Relaxed structures from a DFT study of the reaction GaCl3(g) → GaCl2* + Cl* (dissociative adsorption; GaCl2 goes to the N atom and Cl to the In atom) at two bonded surface atoms (bare In and bare N) on clean InN(10-10)

They can include metastable forms and reference structures, such as a clean host or a free molecule. Learned potentials proposed many of the starting structures, and made any amorphous part.

A slab (Cl3GaH16In48N48), relaxed in r2SCAN+rVV10 with the first 48 atoms held:
116
Lattice="14.1508 0 0 0 11.4112 0 0 0 25" pbc="T T F"
H 0 5.147 6
H 3.538 5.147 6
H 7.075 5.147 6
H 10.613 5.147 6
H 0 10.852 6
H 3.538 10.852 6
H 7.075 10.852 6
H 10.613 10.852 6
H 0 2.487 6.701
H 3.538 2.487 6.701
H 7.075 2.487 6.701
H 10.613 2.487 6.701
H 0 8.193 6.701
H 3.538 8.193 6.701
H 7.075 8.193 6.701
H 10.613 8.193 6.701
In 0 0 7.658
In 3.538 0 7.658
In 7.075 0 7.658
In 10.613 0 7.658
N 0 2.165 7.658
N 3.538 2.165 7.658
N 7.075 2.165 7.658
N 10.613 2.165 7.658
In 0 5.706 7.658
In 3.538 5.706 7.658
In 7.075 5.706 7.658
In 10.613 5.706 7.658
N 0 7.87 7.658
N 3.538 7.87 7.658
N 7.075 7.87 7.658
N 10.613 7.87 7.658
In 1.769 2.853 8.68
In 5.307 2.853 8.68
In 8.844 2.853 8.68
In 12.382 2.853 8.68
N 1.769 5.018 8.68
N 5.307 5.018 8.68
N 8.844 5.018 8.68
N 12.382 5.018 8.68
In 1.769 8.558 8.68
In 5.307 8.558 8.68
In 8.844 8.558 8.68
In 12.382 8.558 8.68
N 1.769 10.723 8.68
N 5.307 10.723 8.68
N 8.844 10.723 8.68
N 12.382 10.723 8.68
N 1.766 2.133 10.701
N 5.309 2.131 10.701
N 8.835 2.135 10.711
N 12.383 2.131 10.708
In 1.772 5.657 10.735
In 5.308 5.669 10.718
In 8.854 5.66 10.729
In 12.392 5.656 10.738
N 1.771 7.834 10.699
N 5.311 7.842 10.7
N 8.826 7.84 10.715
N 12.38 7.837 10.707
In 1.762 11.364 10.735
In 5.307 11.363 10.734
In 8.844 11.362 10.737
In 12.381 11.359 10.739
In 0.003 2.843 11.706
In 3.541 2.829 11.699
In 7.062 2.827 11.722
In 10.61 2.845 11.701
N 7.068 4.986 11.738
In 0.003 8.548 11.701
In 10.606 8.548 11.702
In 3.543 8.568 11.692
In 7.057 8.569 11.73
N 0.011 4.997 11.772
N 3.557 4.986 11.757
N 10.619 4.999 11.76
N 3.535 10.717 11.753
N 7.075 10.719 11.769
N 10.611 10.702 11.763
N 14.149 10.702 11.767
N 3.545 7.832 13.735
N 0.01 2.113 13.794
N 3.525 2.113 13.765
N 7.05 2.117 13.82
N 10.609 2.108 13.784
In 3.509 5.695 13.813
In 7.153 5.698 13.78
N 0 7.814 13.786
N 7.038 7.84 13.818
N 10.606 7.821 13.788
In 0.016 5.661 13.894
In 10.641 5.665 13.877
In 7.061 11.349 13.895
In 0.003 11.365 13.887
In 3.536 11.352 13.872
In 10.61 11.362 13.882
In 12.383 8.705 14.548
In 1.777 2.994 14.574
In 8.841 2.985 14.558
In 12.382 2.987 14.55
In 1.781 8.688 14.551
In 8.833 8.696 14.57
In 5.266 2.848 14.683
N 5.356 4.997 14.745
In 5.262 8.669 14.716
N 1.802 5.021 14.829
N 8.857 5.01 14.772
N 12.398 5.008 14.827
N 1.769 10.71 14.817
N 5.294 10.723 14.828
N 8.842 10.721 14.822
N 12.381 10.725 14.824
Ga 5.422 5.316 16.582
Cl 4.436 7.336 16.958
Cl 4.48 3.259 17.18
Cl 7.185 5.42 17.789

A slab (Cl3GaH16In48N48), relaxed in r2SCAN+rVV10 with the first 48 atoms held:
116
Lattice="14.1508 0 0 0 11.4112 0 0 0 25" pbc="T T F"
H 0 5.147 6
H 3.538 5.147 6
H 7.075 5.147 6
H 10.613 5.147 6
H 0 10.852 6
H 3.538 10.852 6
H 7.075 10.852 6
H 10.613 10.852 6
H 0 2.487 6.701
H 3.538 2.487 6.701
H 7.075 2.487 6.701
H 10.613 2.487 6.701
H 0 8.193 6.701
H 3.538 8.193 6.701
H 7.075 8.193 6.701
H 10.613 8.193 6.701
In 0 0 7.658
In 3.538 0 7.658
In 7.075 0 7.658
In 10.613 0 7.658
N 0 2.165 7.658
N 3.538 2.165 7.658
N 7.075 2.165 7.658
N 10.613 2.165 7.658
In 0 5.706 7.658
In 3.538 5.706 7.658
In 7.075 5.706 7.658
In 10.613 5.706 7.658
N 0 7.87 7.658
N 3.538 7.87 7.658
N 7.075 7.87 7.658
N 10.613 7.87 7.658
In 1.769 2.853 8.68
In 5.307 2.853 8.68
In 8.844 2.853 8.68
In 12.382 2.853 8.68
N 1.769 5.018 8.68
N 5.307 5.018 8.68
N 8.844 5.018 8.68
N 12.382 5.018 8.68
In 1.769 8.558 8.68
In 5.307 8.558 8.68
In 8.844 8.558 8.68
In 12.382 8.558 8.68
N 1.769 10.723 8.68
N 5.307 10.723 8.68
N 8.844 10.723 8.68
N 12.382 10.723 8.68
N 1.766 2.131 10.706
N 5.308 2.129 10.7
N 8.849 2.137 10.701
N 12.363 2.135 10.715
In 1.768 5.654 10.738
In 5.3 5.659 10.733
In 8.844 5.658 10.733
In 12.381 5.658 10.736
N 1.769 7.837 10.707
N 5.305 7.84 10.703
N 8.846 7.837 10.702
N 12.373 7.841 10.712
In 1.779 11.362 10.737
In 5.31 11.364 10.734
In 8.845 11.375 10.718
In 12.392 11.366 10.729
In 3.54 2.842 11.702
In 14.143 2.843 11.703
In 7.081 2.862 11.692
In 10.595 2.863 11.73
In 3.54 8.549 11.706
In 7.079 8.534 11.702
In 10.6 8.533 11.723
In 14.149 8.551 11.701
N 10.605 10.691 11.737
N 3.536 4.997 11.765
N 7.072 5.012 11.752
N 10.611 5.014 11.767
N 14.149 4.997 11.762
N 0.007 10.705 11.758
N 3.548 10.704 11.771
N 7.094 10.691 11.757
N 7.082 2.126 13.734
N 3.536 2.107 13.787
N 10.575 2.133 13.818
N 14.144 2.113 13.789
N 3.547 7.816 13.791
N 7.064 7.82 13.77
N 10.588 7.821 13.822
N 14.146 7.812 13.783
In 7.048 11.4 13.811
In 10.689 11.401 13.779
In 7.073 5.647 13.872
In 10.596 5.642 13.893
In 3.542 5.656 13.884
In 14.146 5.655 13.879
In 0.028 11.367 13.874
In 3.552 11.365 13.891
In 1.768 2.996 14.555
In 5.318 2.976 14.555
In 12.37 2.983 14.578
In 1.769 8.685 14.555
In 5.311 8.697 14.575
In 12.379 8.687 14.565
In 8.799 2.963 14.714
In 8.807 8.554 14.689
N 8.893 10.704 14.747
N 1.768 5.017 14.816
N 5.307 4.999 14.813
N 8.83 5.016 14.829
N 12.378 5.009 14.814
N 1.785 10.707 14.821
N 5.339 10.726 14.822
N 12.395 10.712 14.764
Ga 8.974 11.034 16.582
Cl 7.954 1.623 16.959
Cl 8.073 8.966 17.2
Cl 10.755 11.179 17.758

A slab (Cl3GaH16In48N48), relaxed in r2SCAN+rVV10 with the first 48 atoms held:
116
Lattice="14.1508 0 0 0 11.4112 0 0 0 25" pbc="T T F"
H 0 5.147 6
H 3.538 5.147 6
H 7.075 5.147 6
H 10.613 5.147 6
H 0 10.852 6
H 3.538 10.852 6
H 7.075 10.852 6
H 10.613 10.852 6
H 0 2.487 6.701
H 3.538 2.487 6.701
H 7.075 2.487 6.701
H 10.613 2.487 6.701
H 0 8.193 6.701
H 3.538 8.193 6.701
H 7.075 8.193 6.701
H 10.613 8.193 6.701
In 0 0 7.658
In 3.538 0 7.658
In 7.075 0 7.658
In 10.613 0 7.658
N 0 2.165 7.658
N 3.538 2.165 7.658
N 7.075 2.165 7.658
N 10.613 2.165 7.658
In 0 5.706 7.658
In 3.538 5.706 7.658
In 7.075 5.706 7.658
In 10.613 5.706 7.658
N 0 7.87 7.658
N 3.538 7.87 7.658
N 7.075 7.87 7.658
N 10.613 7.87 7.658
In 1.769 2.853 8.68
In 5.307 2.853 8.68
In 8.844 2.853 8.68
In 12.382 2.853 8.68
N 1.769 5.018 8.68
N 5.307 5.018 8.68
N 8.844 5.018 8.68
N 12.382 5.018 8.68
In 1.769 8.558 8.68
In 5.307 8.558 8.68
In 8.844 8.558 8.68
In 12.382 8.558 8.68
N 1.769 10.723 8.68
N 5.307 10.723 8.68
N 8.844 10.723 8.68
N 12.382 10.723 8.68
N 5.306 2.15 10.703
N 12.407 2.139 10.723
N 1.796 2.163 10.715
N 8.834 2.157 10.712
In 1.77 5.639 10.747
In 5.306 5.653 10.725
In 12.372 5.651 10.736
N 1.755 7.82 10.697
N 5.303 7.819 10.683
N 8.848 7.811 10.699
N 12.377 7.838 10.703
In 1.745 11.398 10.71
In 5.307 11.387 10.713
In 8.872 11.386 10.709
In 12.388 11.371 10.743
In 8.828 5.635 10.755
In 10.623 2.834 11.714
In 7.046 2.852 11.743
N 14.141 4.986 11.743
In 3.535 8.543 11.657
In 7.069 8.505 11.677
In 10.607 8.551 11.696
In 14.147 8.57 11.69
N 7.089 10.649 11.651
N 3.527 10.684 11.67
In 0.038 2.834 11.764
In 3.566 2.848 11.783
N 3.575 5.018 11.813
N 10.6 4.989 11.771
N 0.007 10.729 11.789
N 10.613 10.71 11.776
N 7.03 5.023 11.859
N 7.132 2.038 13.73
N 3.586 7.933 13.747
In 3.378 11.349 13.717
In 7.246 11.3 13.687
N 3.542 2.086 13.781
N 10.625 2.129 13.812
In 14.125 5.658 13.844
N 10.613 7.797 13.775
N 14.123 7.816 13.755
N 7.017 7.891 13.792
N 0.091 2.156 13.879
In 10.596 5.641 13.887
In 7.051 5.722 13.941
In 3.494 5.772 13.855
In 0.007 11.403 13.927
In 10.632 11.381 13.901
In 1.743 8.652 14.542
In 12.375 8.704 14.545
In 8.816 2.987 14.552
In 12.419 2.987 14.581
In 8.855 8.656 14.561
In 5.294 8.878 14.636
N 5.319 10.994 14.65
N 1.763 5.101 14.743
In 1.892 3.032 14.765
N 8.8 5.017 14.836
N 12.368 5.015 14.814
N 1.76 10.669 14.845
N 8.872 10.677 14.838
N 12.389 10.722 14.837
In 5.36 1.867 14.987
N 5.219 5.426 15.316
Cl 5.196 6.869 16.414
Ga 5.115 3.849 16.561
Cl 2.886 3.21 17.186
Cl 6.042 4.331 18.439
